Computed values

KSmGeSe4 [P21] by r2SCAN+rVV10 -> effective hole mass parallel to b 0.28 m_0, hole mass 7° off the a-axis 3.1 m_0, m* of holes at 7° from the normal to (001) 8.7 m_0
Cs2Li2PuS4 [C2/m] by r2SCAN+rVV10 -> effective hole mass parallel to b 0.68 m_0, hole mass 8° off the a-axis 3.4 m_0, m* of holes at 8° from the normal to (001) 24 m_0
NaUSn2S6 [R3] by r2SCAN+rVV10 -> effective mass of holes in the a–b plane 2.1 m_0, effective mass of holes in the c direction 1.2 m_0
ScInGeBr6 [P312] by r2SCAN+rVV10 -> effective mass of holes in the a–b plane 1.1 m_0, effective mass of holes in the c direction 3.3 m_0
TlCrS2 [R3m] by r²SCAN -> effective mass of holes in the a–b plane 1.5 m_0, effective mass of holes in the c direction 0.28 m_0
BiGaSe3 [P21/m] by r2SCAN+rVV10 -> hole eff. mass (a direction) 0.41 m_0, effective hole mass parallel to b 0.57 m_0, effective mass of holes in the c direction 5.6 m_0
C22H24O6S2 [P-1] by r2SCAN+rVV10 -> effective mass of holes at an angle of 12° to [110] 2.1 m_0, hole mass 14° off the c-axis 7.1 m_0, effective mass of holes at an angle of 16° to [1−10] 19 m_0
V3O6(AsO4) [P-4m2] by r2SCAN+rVV10 -> effective mass of holes in the a–b plane 1.6 m_0, effective mass of holes in the c direction 3.7 m_0
BaHgSiS4 [Ama2] by r2SCAN+rVV10 -> effective hole mass parallel to b 0.42 m_0, effective mass of holes in the c direction 1.2 m_0, hole eff. mass (a direction) 4.0 m_0
Rb2Ti4O9 [C2/m] by r²SCAN -> effective mass of holes in the c direction 6.3 m_0, effective hole mass parallel to b 7.0 m_0
Ba4YCo3O12 [Cm] by r2SCAN+U -> effective hole mass parallel to b 2.0 m_0, m* of holes at 10° from the normal to (001) 5.6 m_0, hole mass 10° off the a-axis 30 m_0
Rb2Pt3S4 [Fmmm] by r2SCAN+rVV10 -> effective mass of holes in the c direction 0.86 m_0, effective hole mass parallel to b 1.0 m_0, hole eff. mass (a direction) 2.0 m_0